{"compound": "gas-phase dissociative electron attachment e⁻ + Si(OMe)3(OEt) → Si(OMe)3 + OEt⁻", "method": "B2GP-PLYP-D3(BJ)//ωB97X-D3(BJ)", "remark": "not checked against measurements", "thermochemical threshold energy at 0 K [eV]": 3.70}